First-principles data

| Formula | Case | Functional | Remark | Result |
|---|---|---|---|---|
| (2×1) Ge(100) with H on every dimer atom, one each | etch step (*Ge)2(*GeH)GeH + H2O(g) → (*Ge)(*GeH)GeH(OH) + *GeH (H2O breaking the Ge-Ge back bond), 1.28 nm² supercell | RPBE//r²SCAN+rVV10 | r2SCAN+rVV10 missed its lab check on barriers | activation barrier (from the adsorbed state) 1.69 eV; transition-state energy (relative to the separated reactants) 1.78 eV; reverse barrier 0.70 eV; overall barrier (largest rise from any state to a later one) 1.78 eV |
| Si0.5Ge0.5(100)-(2×1), with one H on each dimer atom | reaction Si-H* + aniline → Si-NHPh* + H2, 1.22 nm² cell | rev-vdW-DF2//r²SCAN+rVV10 | r2SCAN+rVV10 missed its lab check on barriers; one random arrangement of the alloy | activation barrier (from the adsorbed state) 1.57 eV; transition-state energy (relative to the separated reactants) 1.19 eV |
| amorphous Si3N4 surface terminated with 4.3 NH2 and 4.3 NH per nm² | etch step (*N)3Si(NH2) + H2O(g) → (*N)2Si(NH2)(OH) + *NH (H2O breaking the Si-N back bond), at the Si atom initially coordinated to four N atoms at 1.72, 1.75, 1.77 and 1.77 Å, breaking the 1.77 Å bond, 1.16 nm² supercell | HSE06-D3(BJ)//r²SCAN+rVV10 | r2SCAN+rVV10 missed its lab check on barriers; a lower path may exist; its edge-sharing tetrahedra may be unusually reactive; one patch of a glass that a learned potential made; one site of one small amorphous model; the surface is metastable, as it has a lower form | activation barrier (from the adsorbed state) 2.44 eV; transition-state energy (relative to the separated reactants) 1.76 eV; reverse barrier 0.81 eV |
| SiOCH model surface of methylated a-SiO2 (2.8 Si-CH3/nm², 1.4 OH/nm²) | reaction Si(nBu)(OH)3 → C4H11O3Si* + H* (by O-H scission, opening one of the surface's Si-O bonds; Si(nBu)(OH)3 = butyltrihydroxysilane), surface cell area 1.45 nm² | rev-vdW-DF2//r²SCAN+rVV10 | r2SCAN+rVV10 missed its lab check on barriers; one patch of a glass that a learned potential made; the slab may have a lower form | activation barrier (from the adsorbed state) 0.99 eV; transition-state energy (relative to the separated reactants) -0.07 eV |
| OH- and H-passivated Si(100)-2×1 with one of each per dimer, lined up on opposite sides of the dimer row | reaction O-H* + SiH3(NiPr2) → O-SiH3* + HNiPr2 (first ligand exchange), cell area 1.18 nm² | HSE06-D3(BJ)//r²SCAN+rVV10 with a ωB97M-V cluster correction | r2SCAN+rVV10 missed its lab check on barriers | activation barrier (from the adsorbed state) 0.37 eV; transition-state energy (relative to the separated reactants) -0.34 eV; reverse barrier (from the adsorbed products) 0.87 eV; overall barrier (largest rise from any state to a later one, desorption included) 0.40 eV |
| hydroxylated monoclinic ZrO2(001) with 7.5 bridging OH/nm² | reaction O-H* + MoO2Cl2 → O-MoO2Cl* + HCl (first ligand exchange), 1.07 nm² supercell | ωB97M-V//r²SCAN+rVV10 | r2SCAN+rVV10 missed its lab check on barriers | activation barrier (from the adsorbed state) 1.78 eV; transition-state energy (relative to the separated reactants) -0.32 eV; reverse barrier (from an intermediate) 1.49 eV |
| non-crystalline Ga2O3 | reaction Ga-O + H2O → Ga-OH + H-O of one molecule with one Ga-O bond, attack at the Ga of one GaO4 unit, 1.79 Å bond picked for low final-state energy, leaving O shared by 2 Ga with a bridging angle of 103° | rev-vdW-DF2 on r²SCAN+rVV10 geometries | barely checked against measurements; a learned potential made the glass; other bonds change too; probably about 0.2 eV too low, to judge by coupled cluster on molecules; the search is unsure in glasses with a metal; includes the molecule's move from another atom, where it may react more easily; the attacked bond doesn't fully break | activation barrier (from the molecule's lowest state beside the bond) 0.62 eV |
| amorphous HfO2 with 6.7 OH per nm² | reaction C6H11O* + H2O → C6H12O + OH* at a full inhibitor layer of 3-hexyne (bound by hexyne + H* → C6H11*; 2.5 per nm²), 1.19 nm² cell | rev-vdW-DF2//r²SCAN+rVV10 | r2SCAN+rVV10 missed its lab check on layers' densities and losses; one patch of a glass that a learned potential made | activation barrier (from the adsorbed state) 0.81 eV; transition-state energy (relative to the separated reactants) -0.09 eV; reaction energy (from the separated reactants to the adsorbed products) -0.15 eV; reaction energy (from the separated reactants to the separated products) 0.41 eV; desorption energy of the gaseous product 0.56 eV |